First-principles data

Compound & Case & Theory & Remark & Core-level C 1s binding energy (from the vacuum level of the adsorbate-free surface, calibrated to one measured line) [eV] \\
\hline
fluorinated anatase TiO$_{2}$(101), with 5.2 terminal F and 5.2 bridging F per nm² & C atom (bonded to 2 H, O and C) of intact adsorbed EtOH, at a coverage of 0.86/nm² & r²SCAN ΔSCF on r²SCAN+rVV10 geometries & its lab check passed, but had no case like this & 292.86 \\
(101)-oriented α-cristobalite SiO$_{2}$ with a single-silanol surface concentration of 4.9 × 10¹⁴ cm⁻² & C atom (in C8H24GeO2SbSi2; bonded to 3 H and Si; one of 6 alike) of the adsorbed product of the step O-Ge(OMe)3* + Sb(SiMe3)3 → O-Ge(OMe)2(Sb(SiMe3)2)* + SiMe3(OMe) (earlier: Ge(OMe)4 binds at O-H and loses OMe as MeOH), at a coverage of 0.61/nm² & r²SCAN ΔSCF on r²SCAN+rVV10 geometries & its lab check passed, but had no case like this; the product may have lower forms; less sure, as electrons probably drifted into a level that the hole pulls down & 289.68 \\